With r²SCAN, we obtain for ordered Sn0.4Si0.6 in No. 12 a lattice parameter a of 21.39 angstrom, a unit-cell edge length b of 4.161 angstrom, a unit cell dimension c of 5.908 angstrom, a ρ of 4.220 g/cm^3, an average nearest-neighbor distance ⟨dNN⟩ of 2.455 angstrom and a conventional unit-cell parameter β of 105.7 deg.
Calculations on Bi2Sb2P3I3 in Cm (+0.5% biaxial strain in the (001) plane) with PBE+D3(BJ) yield a lattice parameter a of 21.90 angstrom, a unit-cell edge length b of 3.909 angstrom, a unit cell dimension c of 7.175 angstrom, a ρ of 6.183 g/cm^3, an average nearest-neighbor distance ⟨dNN⟩ of 2.718 angstrom and a shortest center-to-vertex distance in the Bi coordination polyhedron of 2.646 angstrom.
Calculations on ordered Ge1.5Si1.5N4 in No. 166 (ε_[0001] = +2.4%, uniaxial) with GGA-PBEsol yield a lattice parameter a of 5.618 angstrom, a unit cell dimension c of 14.21 angstrom, a ρ of 5.311 g/cm^3, an average nearest-neighbor distance ⟨dNN⟩ of 1.894 angstrom, a shortest center-to-vertex distance in the Ge coordination polyhedron of 1.875 angstrom and a maximum first-shell Ge–neighbour separation r_max of 1.977 angstrom.
Calculations on a two-dimensional (2D) nanosheet of SnPtTe4 with GGA-PBEsol yield a lattice parameter a of 4.001 angstrom, a unit-cell edge length b of 6.973 angstrom, an average nearest-neighbor distance ⟨dNN⟩ of 2.723 angstrom, a thickness excluding van der Waals radii of 3.295 angstrom, a shortest center-to-vertex distance in the Pt coordination polyhedron of 2.684 angstrom and a maximum first-shell Pt–neighbour separation r_max of 2.688 angstrom.
Calculations on Nb2Mo3 in No. 12 (ε_[100] = +2%, uniaxial) with r²SCAN yield a lattice parameter a of 13.46 angstrom, a unit-cell edge length b of 4.485 angstrom, a unit cell dimension c of 2.772 angstrom, a ρ of 9.509 g/cm^3, an average nearest-neighbor distance ⟨dNN⟩ of 2.750 angstrom and a shortest center-to-vertex distance in the Mo coordination polyhedron of 2.730 angstrom.
With GGA-PBE, we obtain for HfZr3O8 in I-42m a lattice parameter a of 5.105 angstrom, a unit cell dimension c of 10.51 angstrom, a ρ of 7.033 g/cm^3 and an average nearest-neighbor distance ⟨dNN⟩ of 2.069 angstrom.
With r²SCAN, we obtain for CoPt3Si4 in No. 6 (biaxial ε∥ = +1.5%, (001) plane) a lattice parameter a of 5.484 angstrom, a unit-cell edge length b of 3.583 angstrom, a unit cell dimension c of 5.850 angstrom, a ρ of 10.93 g/cm^3, an average nearest-neighbor distance ⟨dNN⟩ of 2.358 angstrom and a shortest center-to-vertex distance in the Co coordination polyhedron of 2.318 angstrom.
With GGA-PBE, we obtain for BC2N in No. 25 (ε_[010] = +3%, uniaxial) a lattice parameter a of 2.538 angstrom, a unit-cell edge length b of 2.643 angstrom, a unit cell dimension c of 3.629 angstrom, a ρ of 3.332 g/cm^3, an average nearest-neighbor distance ⟨dNN⟩ of 1.550 angstrom and a shortest center-to-vertex distance in the C coordination polyhedron of 1.526 angstrom.
Calculations on Ta2TiC3 in No. 12 (ε_[100] = -1.5%, uniaxial) with GGA-PBEsol yield a lattice parameter a of 13.36 angstrom, a unit-cell edge length b of 3.120 angstrom, a unit cell dimension c of 6.229 angstrom, a ρ of 11.70 g/cm^3, an average nearest-neighbor distance ⟨dNN⟩ of 2.155 angstrom and a shortest center-to-vertex distance in the C coordination polyhedron of 2.132 angstrom.
With PBE+U, we obtain for AgFeTi2F11 in C2/m a lattice parameter a of 9.179 angstrom, a unit-cell edge length b of 6.742 angstrom, a unit cell dimension c of 7.509 angstrom and a conventional unit-cell parameter β of 115.9 deg.
With r²SCAN, we obtain for Cu2ZnPbS4 in No. 82 a lattice parameter a of 5.486 angstrom, a unit cell dimension c of 10.96 angstrom, a ρ of 5.312 g/cm^3, an average nearest-neighbor distance ⟨dNN⟩ of 2.335 angstrom and a closest interatomic contact involving lead of 2.588 angstrom.
With GGA-PBEsol, we obtain for ordered In0.5Al0.5P in No. 115 (ε_[001] = -3%, uniaxial) a lattice parameter a of 4.051 angstrom, a unit cell dimension c of 5.495 angstrom, a ρ of 3.752 g/cm^3, an average nearest-neighbor distance ⟨dNN⟩ of 2.414 angstrom, a shortest center-to-vertex distance in the P coordination polyhedron of 2.379 angstrom and a maximum first-shell P–neighbour separation r_max of 2.520 angstrom.
With LDA, we obtain for ordered Si0.5Ge0.25Sn0.25 in No. 8 a lattice parameter a of 21.14 angstrom, a unit-cell edge length b of 3.998 angstrom, a unit cell dimension c of 7.050 angstrom, a ρ of 4.386 g/cm^3, an average nearest-neighbor distance ⟨dNN⟩ of 2.421 angstrom and a conventional unit-cell parameter β of 109.3 deg.
Calculations on TiTaCo2Si2 in No. 31 (ε_[001] = +1.5%, uniaxial) with GGA-PBEsol yield a lattice parameter a of 3.617 angstrom, a unit-cell edge length b of 6.096 angstrom, a unit cell dimension c of 7.001 angstrom, a ρ of 8.668 g/cm^3, an average nearest-neighbor distance ⟨dNN⟩ of 2.373 angstrom and a shortest center-to-vertex distance in the Ti coordination polyhedron of 2.580 angstrom.
With GGA-PBE, we obtain for TaWMoN3 in No. 146 (biaxial ε∥ = +1.5%, (0001) plane) a lattice parameter a of 5.105 angstrom, a unit cell dimension c of 8.537 angstrom, a ρ of 13.00 g/cm^3, an average nearest-neighbor distance ⟨dNN⟩ of 2.208 angstrom, a shortest center-to-vertex distance in the N coordination polyhedron of 2.203 angstrom and a maximum first-shell N–neighbour separation r_max of 2.228 angstrom.
With GGA-PBE, we obtain for GeSnO3 in No. 38 a lattice parameter a of 4.003 angstrom, a unit-cell edge length b of 5.810 angstrom, a unit cell dimension c of 5.915 angstrom, a ρ of 5.778 g/cm^3, an average nearest-neighbor distance ⟨dNN⟩ of 1.983 angstrom and a shortest center-to-vertex distance in the Sn coordination polyhedron of 2.014 angstrom.